Calculated properties

Calculations on an isolated Mg adatom on Al(111) with DFT-PBEsol (remark: the same calculation in r2SCAN+rVV10 missed its lab check on barriers) yield an E$_{a}$ for hopping along the fast-diffusion direction of 0.025 eV.

With DFT-PBEsol, we obtain for an ordered alloy with Mg substituting for 1 of 8 In atoms in InP (space group F-43m) (neutral In$_{7}$MgP$_{8}$ supercell, space group F-43m, (111)[11-2] shear, all other stress components relaxed) (remark: not checked against measurements; earlier instabilities weren't tested) an ideal shear strength (first maximum of the true stress) of 3.22 GPa, an engineering shear strain at peak shear stress of 31.5 % and a solute-induced relative change in the ideal shear strength (ISS) of the host of -19.0 %.

With LAK on r2SCAN geometries, we obtain for an O atom (bonded to 3 In and 1 Ga; 2.76 Å from the defect) at an O vacancy holding one H (charge +1; as H on metal; the missing O was bonded to 2 In and 2 Ga; nearest metals Ga at 1.6 Å, In at 2.2 Å, In at 2.3 Å, Ga at 2.6 Å and Ga at 3.6 Å) in non-crystalline In-Ga oxide of metal composition In:Ga = 1:1 (remark: such values missed their lab check; a learned potential made the glass) a ¹⁷O C_Q of -1.68 MHz.

With transition-state theory on RPBE with PBEsol's prefactor, we obtain for a single Sb adatom at a type-A step edge (square microfacet) of Pd(111) (remark: the same calculation in r2SCAN+rVV10 missed its lab check on barriers; the slab's magnetism may be an artefact; the prefactor is assumed, and may be tenfold off; only a scale, as the barrier is under 3 kT) a step-edge exchange rate per path for adatom descent at 100 °C of 1.1e+11 s⁻¹, a step-edge exchange rate per path for adatom descent at 250 °C of 2.7e+11 s⁻¹ and a step-edge exchange rate per path for adatom descent at 400 °C of 4.3e+11 s⁻¹.

With G₀W₀@r2SCAN + r2SCAN relaxation energies, we obtain for Au on Ce's site in ceria (CeO2) (space group Fm-3m) (remark: spin-orbit coupling matters here, and is left out; less sure for a partly filled d or f shell; r2SCAN misplaces the host's 4f levels; the host's gap may be too narrow; a doubtful quasiparticle; not converged with the cell's size; not checked against measurements) an ε(+/-) − E$_{v}$ of 1.06 eV.

Calculations on a Ga atom (with a share of the trapped electrons; neighbours O at 1.88, 1.95 and 1.97 Å; nearest metal Zn at 2.40 Å; 5.83 Å from the defect) at interstitial H (charge -1; as a hydroxyl; nearest metals Zn at 2.2 Å, Zn at 2.4 Å, Zn at 2.5 Å, Zn at 2.6 Å and Zn at 2.7 Å) in non-crystalline Ga-Zn oxide of metal composition Ga:Zn = 1:2 with LAK on r2SCAN geometries (remark: such values missed their lab check; a learned potential made the glass; metals trap two of the electrons, and in HSE06 such forms are almost never as stable as charge +1; includes a lasting rearrangement of the glass) yield a C_Q(⁷¹Ga) of -32.5 MHz and an electric field gradient asymmetry parameter of 0.49.

With r2SCAN+rVV10, we obtain for a Cl atom (in Cl4Si2; bonded to Si) of reacted Si2Cl6 (split into Cl4Si2 (on N and Si) and 2 × Cl (on Si)) on bare β-Si$_{3}$N$_{4}$ (0001) surface (θ = 0.67 nm⁻²) (remark: the surface is metastable, as it has a lower form; other products may be lower) a bond distance R(Cl–Si) of 2.05 Å and a height h above the top non-H atom of the adsorbate-free slab of 3.2 Å.

With r2SCAN with half a core hole, we obtain for an O atom (neighbours Ga at 1.77 Å (which has 4 O), In at 2.01 Å (5 O)) in melt-quenched amorphous InGaZnO$_{4}$ (quench rate 3 K/ps) (quenched sample no. 7, free of defects, convolved with a 1 eV broadening function, energies calibrated on the observed peak of ZnO) (remark: not checked against measurements; a learned potential made the glass) an O K-edge XAS peak cross-section (1st of 2 peaks) of 0.97 Mb and a cross section at the 2nd of 2 maxima in the O K-edge NEXAFS of 0.78 Mb.